crystal; space group; functional; magnetic moment [Bohr magnetons per atom]
orthorhombic Sc₅Sb₄Se; Immm, #71; r2SCAN; 0.00
orthorhombic lead sulfide PbS; Cmcm, #63; vdW-DF3-opt2; 0.00
AgCu7Ge8O8N8; Cm; r2SCANh; 0.00
monoclinic Ca₁₅Bi₃₂GeO₆₄; C2/m, #12; r2SCAN+rVV10; 0.00
monoclinic titanium tungsten oxide TiW₂O₈; C2/m, #12; optB86b-vdW; 0.00
KLu2CuS4; Cmcm; r2SCAN; 0.00
tetragonal NbSiO₄; I4₁/a, #88; r2SCAN; 0.00
rhombohedral Ca₂Ag₁₂Ga₅ intermetallic; R3̄m, #166; r2SCAN; 0.00
orthorhombic titanium manganese boride TiMn₂B₄; Immm, #71; PBEsol; 0.53
monoclinic Zn₈Si₈BiSb₃As₁₂; C2, #5; r2SCANh; 0.00
tetragonal Hf₃Sn intermetallic; P4₂/n, #86; r2SCAN+rVV10; 0.00
orthorhombic Ag₇Al₃ intermetallic; Pmmn, #59; r2SCAN; 0.00